Within DFT-PBE, LiGaSe2 (Ama2) is found to have a hole mass (harmonic mean over directions) of 0.604 m_e and an energy relative to the I-42d order of 54.34 meV/atom.
A sheet of SnGeRhVS6 was studied in DFT-PBE, where its energy of formation equals -0.45 eV per atom.
LaYSc2O6 (Pm) was studied in DFT-HSE06, where its calculated smallest direct gap equals 4.913 eV.
GeSn4 (R-3m) was studied in GFN1-xTB (tight binding), where its shear modulus (Hill average) equals 18.31 GPa, its Young's modulus (Hill average) equals 49.87 GPa, its elastic constant C11 equals 86.11 GPa, its elastic constant C12 equals 46.40 GPa, its elastic constant C13 equals 45.81 GPa and its elastic constant C33 equals 91.94 GPa.
Within DFT-PBE, In6Al2N7P (Cm) is found to have an energy of formation of -0.10 eV per atom.
Within SevenNet-l3i5 (machine-learned potential), Te2MoO9 (Cmmm) is found to have a volume of 15.1 Å³ per atom.
Within rev-vdW-DF2, NbSbI (P-6m2) is found to have an energy of formation of -0.20 eV per atom.
TiMoCoAl (Pmmm) (biaxially strained by -3% in the (010) plane) was studied in EAM (force field) (remark: doubtful: it relaxed to a cell whose proportions differ from the given one's by over 8%; without LO-TO splitting), where its top optical phonon equals 352 cm⁻¹.